DFT results

Crystal & Case & Method & Remark & ε(+1/0) − E$_{VBM}$, InAs [eV] & E$_C$ − E$_t$ (+1/0, InAs) [eV] & ε(+1/0) − E$_{VBM}$, a-Al$_2$O$_3$ [eV] & Separation between the amorphous Al$_2$O$_3$ conduction-band edge and the +1/0 trap level, E$_C$ − E$_t$ [eV] \\
\hline
an As vacancy near the interface of Al2O3 on In-terminated InAs(001) & 2.0 Å into the InAs from interface 1, the upper cation-terminated (001) face of InAs against Al2O3, at a site bonded to 4 In & HSE & one site in one model; one charge is only metastable; a nearby site is lower; a lower state of another sort isn't counted; includes a wider rearrangement of the stack; the defect moves or rebonds away from this site; not converged with the cell's size; a charge may be bound only by the small cell; this method missed its lab check & 1.11 & -0.86 & 3.45 & 1.98 \\